First-principles data

1. HfO2/SiO2/Si0.75Ge0.25(001) (channel strained to Si), O atom (bonded to 2 Si at 1.61 to 1.63 Å with an angle of 148°; 2.1 Å from the defect's centre; at the Si0.75Ge0.25/SiO2 interface at the channel's lower face) at a Si dangling bond (backed by two Ge and one O) with added Cl (charge 0; 0.5 Å into the amorphous SiO2 from the Si0.75Ge0.25/SiO2 interface at the channel's lower face) in a stack: HSE06 (remark: one small model of the interface; the alloy is an ordered stand-in) ground-state intrinsic atomic orbital (IAO) charge on the oxygen atom -0.90 e